Simulation summary

| compound | symmetry | case | method | remark | K0 [GPa] |
|---|---|---|---|---|---|
| Au₂TeBr₆ | R-3 | - | r²SCAN+D3(BJ) | - | 20 |
| Ga4AlN2As3 | Imm2 | - | DFT (PBEsol) | - | 100 |
| ZrFe₂In | P4/mmm | - | r2SCAN meta-GGA | doubtful: it relaxed to a cell whose proportions differ from the given one's by over 8% | 101 |
| CoReAs₂ | P6₃/mmc | - | r2SCAN meta-GGA | - | 190 |
| Hf3Pt | Pm-3n | on the lattice of Ti3Pt | r2SCAN meta-GGA | - | 327 |
| RbKBa₂P₂ | P-4m2 | - | HSE06 hybrid DFT | - | 25 |
| VMnCo₄Ga₂ | R-3m | R-3m-type order, 50% pairs of dissimilar atoms | PET-OMat-S (machine-learned potential) | - | 172 |
| Sr₂BiSbO₂S₃ | P-1 | P-1-type order, 80% pairs of dissimilar atoms | MACE-MPA-0 (machine-learned potential) | - | 40 |
| InGa3Al3As7 | R3m | - | DFT (PBEsol) | - | 68 |
| InB₄P₂As₃ | Imm2 | - | PET-MAD-S 1.6 (machine-learned potential) | - | 121 |
| Hf8NiAu3 | P4/mmm | - | PET-OMat-S (machine-learned potential) | - | 128 |
| CoCu₄Ag₄ | I4/mmm | - | PET-OMat-S (machine-learned potential) | not the ground state | 110 |
| In₂Al₄As₃P₃ | P3m1 | - | PET-OMAD-S+D3(BJ) (machine-learned potential) | - | 74 |
| MgBi₂Te₄ | R-3m | - | optPBE-vdW | - | 28 |
| Ca₂PH | P4/nmm | - | r2SCAN meta-GGA | - | 55 |
| Ba₃PbO₄ | Cmmm | - | DFT-LDA | - | 91 |